Simulation summary

| Compound | Space group | Case | Functional | Result |
|---|---|---|---|---|
| trigonal TiPt2Se6 | P-3m1 | -1.2% equibiaxial strain in (0001) | PBE+D3(BJ) | a-axis length 3.643 angstrom; c-axis lattice parameter 15.87 angstrom; D_calc 8.302 g/cm^3; avg. NN distance r_NN 2.525 angstrom; minimum distance from Ti to its nearest neighbors 2.578 angstrom; longest Ti bond length in the first coordination shell 2.578 angstrom |
| GST124 | - | 2D slab | PBE | a-axis length 4.286 angstrom; avg. NN distance r_NN 3.004 angstrom; geometric thickness (center to center of the outermost atoms) 10.86 angstrom |